First-principles data

With VASP (PBEsol), we obtain for Cu2O:K ([K] = 10^15.1 cm⁻³, growth temperature 880 °C, anion share 0) an acceptor level of 0.145 eV.
With VASP (PBEsol with hybrid band edges), we obtain for AlN with a GaN content of 1% and magnesium doping of 10^15.8 cm⁻³, for a growth temperature of 1250 °C and an anion share of 0.9 an acceptor level of 1.21 eV.
Calculations on magnesium-doped c-AlN grown at 960 °C (anion share 1) with a doping level of 10^16 cm⁻³ with VASP (PBEsol) yield an acceptor level of 0.252 eV.
With VASP (PBEsol), we obtain for a cubic GaN crystal with 10^15.2 zinc atoms per cubic centimeter, grown at 1250 °C and anion share 1 in a hydrogen ambient of 10^0 bar and subsequently heat-treated at 1250 °C (remark: hydrogen from H2 or its compound with the anion, whichever gives it the lower chemical potential) an acceptor level of 0.179 eV.
Calculations on GaN:Mg ([Mg] = 10^16.6 cm⁻³, growth temperature 1400 °C, anion share 1) with VASP (PBEsol with hybrid band edges) yield an acceptor level of 0.529 eV.
Calculations on CuScO2, doped with 10^17.45 cm⁻³ Mg, grown at 775 °C with anion share 0.42 and copper share 0 and 10^−0.5 bar of hydrogen, annealed at 550 °C with VASP (PBEsol) (remark: hydrogen from H2 or its compound with the anion, whichever gives it the lower chemical potential) yield an acceptor level of 0.256 eV.
Calculations on a 4H-SiC crystal grown in hydrogen (10^−1 bar, 2200 °C, anion share 1) with Al incorporated at 10^20.1 cm⁻³ and then heat-treated at 1200 °C with HSE06 with charged-cell correction (remark: hydrogen from H2 or its compound with the anion, whichever gives it the lower chemical potential) yield an acceptor level of 0.213 eV.
Calculations on magnesium-doped Ga2O3 with a dopant concentration of 10^18 cm⁻³, annealed at 950 °C after growth at 1000 °C, an anion share of 0.67 and a hydrogen partial pressure of 10^0 bar with our DFT code (r2SCAN) (remark: hydrogen from H2 or its compound with the anion, whichever gives it the lower chemical potential) yield an acceptor level of 0.385 eV.
With VASP (PBEsol), we obtain for a cubic BN crystal with 10^19.78 beryllium atoms per cubic centimeter, grown at 900 °C and anion share 0.5 in a hydrogen ambient of 10^−1 bar and subsequently heat-treated at 700 °C (remark: hydrogen from H2 or its compound with the anion, whichever gives it the lower chemical potential) an acceptor level of 0.174 eV.
Calculations on aluminum-doped GeO2 with a dopant concentration of 10^15.1 cm⁻³, annealed at 1000 °C after growth at 1000 °C, an anion share of 1 and a hydrogen partial pressure of 10^0 bar with HSE (33% exact exchange) with charged-cell correction (remark: hydrogen from H2 or its compound with the anion, whichever gives it the lower chemical potential) yield an acceptor level of 0.692 eV.
With HSE (33% exact exchange), we obtain for SnSe:Na,Pb ([Na] = 10^20 cm⁻³, [Pb] = 10^19.4 cm⁻³) grown at 700 °C with anion share 1 an acceptor level of 0.00300 eV.
Calculations on sodium-doped ZnO with a dopant concentration of 10^18.3 cm⁻³, annealed at 800 °C after growth at 1000 °C, an anion share of 0.9 and a hydrogen partial pressure of 10^−0.5 bar with VASP (PBEsol with hybrid band edges) (remark: hydrogen from H2 or its compound with the anion, whichever gives it the lower chemical potential) yield an acceptor level of 0.579 eV.
Calculations on CuInSe2 containing 10^18 Mg atoms/cm³, grown at 400 °C, anion richness 1 (0 = anion-poor, 1 = anion-rich) and copper share 1 with VASP (PBEsol) yield an acceptor level of 0.0386 eV and a supersaturation of -0.375 eV.
Calculations on CuI with a CuBr content of 20% and lithium doping of 10^16.5 cm⁻³, for a growth temperature of 200 °C and an anion share of 0.9 with HSE (33% exact exchange) with PBEsol spin-orbit shift yield an acceptor level of 0.167 eV.
Calculations on CdTe, doped with 10^17.6 cm⁻³ As, grown at 500 °C with anion share 0.1 with HSE (33% exact exchange) with PBEsol spin-orbit shift yield an acceptor level of 0.0821 eV.
Calculations on BAs with a BP content of 15% and beryllium doping of 10^19.25 cm⁻³, for a growth temperature of 900 °C and an anion share of 0.15 with HSE06 (33% exact exchange in cubic BN) with charge corrections yield an acceptor level of 0.0538 eV.
Calculations on 600 °C-grown CuInSe2 + 30% CuGaSe2 alloy (anion share 1, Cu share 1, Zn dopant at 10^17 atoms/cm³) with VASP (PBEsol) yield an acceptor level of 0.0393 eV and a supersaturation of -0.799 eV.
With VASP (PBEsol with hybrid band edges), we obtain for CuGaSe2 co-doped with 10^19 cm⁻³ Mg and 10^18.8 cm⁻³ Cl and grown at 400 °C with an anion share of 0.4 and a Cu share of 0.1 an acceptor level of 0.0408 eV, a log10 of the compensating charge per cm³ of 20.33 and a supersaturation of 0.652 eV.
Calculations on gallium-doped germanium grown at 900 °C with a dopant concentration of 10^20.17 cm⁻³ with HSE (25% exact exchange in Si, 33% in Ge) yield an acceptor level of 0.00983 eV.
With VASP (PBEsol with hybrid band edges), we obtain for ZnSe:Na ([Na] = 10^17.05 cm⁻³, growth temperature 720 °C, anion share 1) an acceptor level of 0.0820 eV and a log10 of the compensating charge per cm³ of 16.64.
Calculations on beryllium-doped GaAs with a dopant concentration of 10^19.22 cm⁻³, annealed at 550 °C after growth at 650 °C, an anion share of 0.57 and a hydrogen partial pressure of 10^−1 bar with HSE (33% exact exchange) with charged-cell correction yield an acceptor level of 0.0205 eV.
With HSE06 with charged-cell correction, we obtain for WSe2:Nb ([Nb] = 10^19.6 cm⁻³, growth temperature 1100 °C, anion share 0.3) an acceptor level of 0.139 eV.
Calculations on GaN doped with magnesium (10^15 cm⁻³) and indium (10^19 cm⁻³) and annealed at 850 °C following growth at 860 °C in 10^0 bar of hydrogen with anion share 1 with VASP (PBEsol with hybrid band edges) (remark: hydrogen from H2 or its compound with the anion, whichever gives it the lower chemical potential) yield an acceptor level of 0.529 eV.
Calculations on CuGaS2 containing 10^16.5 Mg atoms/cm³, grown at 925 °C, anion richness 1 (0 = anion-poor, 1 = anion-rich) and copper share 1 with our DFT code (r2SCAN) yield an acceptor level of 0.0851 eV and a supersaturation of -0.954 eV.